Calculated properties

Substitutional nickel on the indium site in c-In₂O₃ (charge -1, spin 1, on the In site with 6 O at a mean 2.18 Å, about S6 symmetry, nucleus: In with 6 O at 2.17 to 2.19 Å, 5.08 Å from the atom with the most spin, mean of 6 alike) was studied in r2SCAN on HSE06 geometries (remark: the isotropic part lacks core polarization), where its isotropic ¹¹⁵In hyperfine coupling a equals -0.89 MHz and its axial ¹¹⁵In hyperfine coupling b (A∥ = a + 2b) equals 0.10 MHz.